Simulation summary

gas-phase reaction MoO2Br2 + SiH3NHSiH3 → MoO(N(SiH3)2)(OH)Br2, second reactant: a molecular model of an imide bridge; surface modeled: silicon nitride by PW6B95-D3(BJ)//ωB97X-D3(BJ) (remark: not checked against measurements) -> H(TS) − H(separated reactants) at 298 K on the singlet (S = 0) surface 93.0 kJ mol⁻¹
W(110) (clean surface), N atom (bonded to N, and to 3 W of the surface; one of 2 alike) of intact adsorbed N2, surface coverage 0.88 nm⁻² by PBEsol ΔSCF on r2SCAN+rVV10 geometries (remark: not checked against measurements) -> N 1s BE shift vs. N bound to N in N<sub>2</sub>(g), with the adsorbate-free surface's work function added -6.20 eV
As dangling bond (backed by two Ga and one As) near the interface of Al2O3 on As-terminated GaAs(001), 1.6 Å into the GaAs from interface 2, the lower As-terminated (001) face of GaAs against Al2O3, total charge 0, reaction: As-H → bare As + H in a nearby bond by DFT-r2SCAN (remark: one path at one site in one model; a route with other bond changes is lower; the bonds that change differ from those named; only H's modes are counted; not checked against measurements) -> zero-point vibrational energy (ZPVE) correction to the forward barrier height, with H -0.090 eV, forward-barrier shift from zero-point motion with deuterium -0.064 eV, zero-point vibrational energy correction to the reverse activation barrier, ordinary hydrogen (¹H) -0.099 eV, ΔZPE of the reverse barrier with deuterium -0.070 eV, ΔZPE of reaction for H 0.009 eV, difference in zero-point energy between products and reactants, with deuterium 0.006 eV
elementary step HCOOH* → HCOO* + H* on Br-covered Mo(110) with 5.3 preadsorbed Br atoms per nm², lateral cell area: 1.12 nm² by harmonic transition-state theory on r2SCAN+rVV10//rev-vdW-DF2 (remark: the same calculation in rev-vdW-DF2 missed its lab check on clean surfaces' barriers; the layer rearranges into a higher form than its reference, and a lower one may exist; any barrier to entering the layer is left out) -> log10 of the reactive sticking probability at 300 °C, assuming no blocking by the layer 0.0
polar o-ZrO<sub>2</sub> with 3.12% of the cations replaced by Sr and 1.56% of the O sites left vacant as compensation, film orientation (111), -1% biaxial strain, single quasi-random Zr<sub>31</sub>SrO<sub>63</sub> supercell, lowest unconstrained path located for switching 32 formula units by DFT-PBEsol (remark: not checked against measurements) -> energy barrier for polarization reversal 32.2 meV per formula unit
InPd<sub>2</sub>Hf<sub>2</sub> in P4/mbm, no. 127, r2SCAN lattice parameters and atomic positions by r2SCAN + Boltzmann transport with a constant mean free path (remark: this method missed its lab check; so anisotropic that a polycrystal's value can lie far from the mean) -> effective carrier density derived from the magnitude of the averaged Hall coefficient at 295 K 3.04 ×10²² cm⁻³, Hall mobility per nm of mean free path at 295 K 1.25 cm²/(V s)
GaP, Ga vacancy, charge -2, spin 1/2, about C3v symmetry, nucleus: Ga with 4 P at 2.32 to 2.39 Å, 4.48 Å from the atom with the most spin, mean of 6 alike by PBEsol on HSE06 geometries (remark: the isotropic part lacks core polarization) -> ⁶⁹Ga isotropic hyperfine coupling -6.91 MHz, b(⁶⁹Ga) (axial hf term, A∥ = a + 2b) -0.17 MHz
isolated Si⁰–Rh⁰ atom pair, lowest-energy spin-unrestricted solution found by scalar-relativistic PBE0 (remark: unlike r2SCAN's) -> net number of unpaired spins at a separation of 0.7 Å 1
MgO, Ag dopant on a Mg site, lowest-energy configuration for each charge state by DD-r2SCAN (remark: not checked against measurements) -> (0/−1) CTL above the VBM 3.76 eV, pressure coefficient of the (0/-1) charge transition level with respect to the valence band edge 27 meV/GPa, ∂(E<sub>CBM</sub> − ε(0/-1))/∂P 37 meV/GPa
gas-phase reaction La(OiPr)3 + NH3 → La(NH2)(OiPr)2 + iPrOH by CCSD(T)//PBE0-D3(BJ) (remark: not checked against measurements) -> reaction enthalpy at 298 K 89.5 kJ mol⁻¹
180° DW on (21-30) in wurtzite-type InN, IDB* structure, kink-kink separation 2.5 cells, kink-mediated wall motion using the existing kinks, ε<sub>biax</sub> = -2% (⊥ polar axis) by LDA on r2SCAN+rVV10 geometries (remark: not checked against measurements; one structure has almost no gap) -> γ<sub>DW</sub> 290.2 mJ/m², activation energy per unit area for moving the entire domain wall one step 179.2 mJ/m²
bare TiN(100), tricarbonyl(1,3-cyclohexadiene)ruthenium adsorbed on a full inhibitor layer of butylphosphonic acid (bound by BuPO3H2 → PC4H10O3* + ½ H2; 5.6 per nm²), less one molecule per cell,, 1.78 nm² cell by r2SCAN+rVV10 (remark: not checked against measurements) -> molecular adsorption energy, E(surface + molecule) − E(surface) − E(molecule) -0.59 eV
GaN, H–F defect pair (H<sub>i</sub>–F<sub>i</sub>), charge +1, spin 1/2, about C1 symmetry, nucleus: N with 4 Ga at 1.93 to 1.96 Å, 2.56 Å from the atom with the most spin by PBEsol on HSE06 geometries (remark: a lower, rearranged state exists) -> isotropic hyperfine parameter A<sub>iso</sub> of ¹⁴N 10.7 MHz, ¹⁴N dipolar HFCC A<sub>dip</sub> (A∥ = A<sub>iso</sub> + 2A_dip) 4.91 MHz, C<sub>Q</sub>(¹⁴N) 0.47 MHz, N↑ − N↓ in the atom's Voronoi cell 0.093 electrons
(01-12)-oriented InF<sub>3</sub> surface, ligand transfer F* + SiCl4 → Cl* + SiFCl3, which hands Cl to a top In atom (originally bonded to 6 F), A = 1.17 nm² per surface cell by r2SCAN+rVV10 (remark: not checked against measurements) -> binding energy of the reactant on the surface before reaction (negative if bound) -0.47 eV, E<sub>rxn</sub>, isolated reactants to isolated products -0.86 eV, reaction energy before product desorption, relative to the separated reactants -1.06 eV, product desorption energy 0.21 eV
H-Si(111) surface with each top Si atom singly terminated, etch step (*Si)GeH(OH)2 + HCl(g) → *SiH + GeHCl(OH)2(g) (HCl breaking the last Ge-Si back bond), 1.15 nm² slab model by r2SCAN+rVV10 (remark: not checked against measurements) -> initial-state adsorption energy E<sub>ad</sub> (negative for binding) -0.41 eV, E(separated products) − E(separated reactants) -0.31 eV, energy of the adsorbed products relative to the separated reactants -0.53 eV, desorption energy of the gas-phase product 0.22 eV
methylated amorphous SiO2 (a model of SiOCH), with 2.8 Si-CH3 and 1.4 OH per nm², tricarbonyl(trimethylenemethane)ruthenium adsorbed on a full inhibitor layer of acetic acid (bound by AcOH + OH* → C2H3O2* + H2O; 0.7 per nm²), 1.45 nm² cell by transition-state theory on optB88-vdW//r2SCAN+rVV10 (remark: not checked against measurements; one patch of a glass that a learned potential made; the slab may have a lower form; with estimated vibrations) -> lg(k<sub>des</sub>/s⁻¹), molecular desorption, T = 150 °C 10.8, lg(k<sub>des</sub>/s⁻¹), molecular desorption, T = 250 °C 12.1, lg(k<sub>des</sub>/s⁻¹), molecular desorption, T = 350 °C 13.0
reaction 3 MoO2Br2(g) + 4 SiHCl3(g) + 4 H2(g) → MoSi2(s) + 2 MoOBr3(g) + 2 SiCl4(g) + 4 HCl(g) + 4 H2O(g) by CCSD(T) with measured sublimation enthalpies and rev-vdW-DF2's formation energy of the solid -> reaction enthalpy ΔH at T = 298 K 0.51 eV
electron-induced heterolytic cleavage NbFCl<sub>2</sub> → NbFCl⁺ + Cl⁻ in the gas phase by r2SCAN-D4//ωB97X-D3(BJ) (remark: not checked against measurements) -> thermodynamic threshold energy at 0 K 9.06 eV
bare Cu(111) slab, reaction [C4H9S]* + TaCl5 → Cl* + [C4H9S]TaCl4 at a full inhibitor layer of butanethiol (bound by BuSH → C4H9S* + ½ H2; 6.1 per nm²), less one molecule per cell,, 1.48 nm² surface unit cell, gas-phase pressure of 10 Pa by transition-state theory on rev-vdW-DF2//r2SCAN+rVV10 (remark: not checked against measurements; from a constrained structure, not a true saddle; the top may be a constrained point on the way into the layer; with estimated vibrations) -> Arrhenius activation energy E<sub>a</sub> with the adsorbed state as initial state, T = 400 °C 1.22 eV, log k (base 10, k in s⁻¹) for the surface reaction from the adsorbed state at 400 °C 3.0, log10 of the reactive sticking coefficient at 400 °C -10.0
amorphous InGaZnO4, O atom (neighbours Ga at 1.83 Å (which has 4 O), Zn at 2.04 Å (4 O), Zn at 2.11 Å (4 O), In at 2.33 Å (6 O); 2.58 Å from the defect) at interstitial H (charge 0; as H on metal; nearest metals Zn at 1.7 Å, Zn at 2.7 Å, Zn at 2.8 Å, Ga at 2.9 Å and Zn at 3.0 Å) by LAK on r2SCAN geometries (remark: a learned potential made the glass; this form is never the stable one in HSE06) -> ¹⁷O isotropic hfcc -26.2 MHz, ¹⁷O hyperfine coupling A<sub>xx</sub> (smallest-magnitude principal value) -15.4 MHz, ¹⁷O hyperfine tensor eigenvalue of second-largest magnitude -15.7 MHz, largest-magnitude ¹⁷O A-tensor principal component -47.7 MHz
amorphous HfSiO4, one triplet O2 molecule, at one cell's bottleneck, in a ring of 3 Hf, 4 Si and 7 O atoms, centred 1.56 Å from the nearest atom of the undisturbed glass, closest contact O to O 2.44 Å, at the transition state by r2SCAN+rVV10 (remark: a learned potential made the glass; the search can miss sites where the gas takes an electron or reacts) -> molecular Bader charge -0.10 e, retained fraction of the free molecule's spin moment, m/m<sub>free</sub> 0.93, molecular bond length 1.235 angstrom, displacement of the most displaced atom of the amorphous host 0.96 angstrom, glass deformation energy E<sub>def</sub> 1.12 eV
a-InGaZnO (In:Ga:Zn = 1:3:6), O atom (bonded to 1 In, 1 Ga and 2 Zn; 2.94 Å from the defect) at an O vacancy holding one H (charge -1; as H on metal; the missing O was bonded to 1 In, 2 Ga and 1 Zn; nearest metals Ga at 1.7 Å, Ga at 1.7 Å, Zn at 1.9 Å, In at 2.6 Å and Ga at 3.2 Å) by HSE06 on r2SCAN geometries (remark: such values missed their lab check; a learned potential made the glass; metals trap two of the electrons, and in HSE06 such forms are almost never as stable as charge +1; the sign means little, as η is near 1) -> nuclear quadrupole coupling constant C_Q of ¹⁷O -1.21 MHz
Hf vacancy in freestanding monolayer 1T-HfSe<sub>2</sub> by DFT-HSE06 (remark: the same atoms are lower as another defect; such values missed their lab check) -> (+2/0) CTL above the VBM -0.18 eV, (+2/0) CTL below the CBM 1.54 eV, position of the +2/0 defect transition level relative to E<sub>vac</sub> -6.32 eV
aqueous-phase reaction of HF plus H<sub>3</sub>O⁺ with the aluminum silicate model cluster Al(OH)<sub>2</sub>(H<sub>2</sub>O)–OSi(OH)<sub>3</sub> that breaks the Al–O bond, 3 more waters included explicitly, 1 mol dm⁻³ etchant with its components already associated, metal first takes up the new ligand by ωB97M-V/C-PCM//B3LYP-D4 (remark: this method missed its lab check; the metal has fewer neighbors than in many solids, so may react far more easily than its film; the metal may hold too few waters; ωB97M-V's barriers on metals are below measured ones; forms with a further bridge, which can be much lower, were left out) -> overall free-energy barrier ΔG‡ (25 °C, largest climb from the reactants or any earlier minimum) 91.1 kJ mol⁻¹, lg(k/s⁻¹) per bond from Eyring theory at 25 °C and c(preassociated etchant) = 1 mol/L -3.2